rSCAN gives Ba2SrTi3O9 (space group Cmmm) a mean electron effective mass of 0.63 electron masses. r²SCAN predicts that Ba2BiSbO4Cl2 (space group Amm2) has a hole mass (harmonic mean over directions) of 3.087 m_e. PBE+D3(BJ) gives a neutral Hf interstitial in Hf2SSe3 (space group P3m1) (24-atom cell) a largest shift of a host atom of 0.167 Å. r²SCAN gives an ordered Sn0.5Si0.5O2(100) slab (space group P-42_1m) (4.5 Å slab) an electron affinity of 4.97 eV. RPBE gives NiZnGaBi (space group P3m1) (remark: doubtful: it includes the strain energy of another functional's geometry) a formation energy of 0.12 eV per atom. PBE predicts that a substitutional Zn impurity at the In site (site 2 of 3) in ordered In0.5Ga0.5As (space group P1) (on 1 of 6 sublattice sites) has a calculated gap between filled and empty levels of 0.000 eV. PBE gives an ordered Sn0.5Si0.5(100) slab (space group I-4m2) (8.0 Å slab) a work function of 4.25 eV. rev-vdW-DF2 gives neutral interstitial In in ordered In0.25Ga0.75Se (space group P3m1) (in-plane strain: -1% biaxial, plane: (0001), cell size: 32 atoms, μi = μi(pure element)) (remark: doubtful: it includes the strain energy of another functional's geometry) a formation energy of 2.04 eV.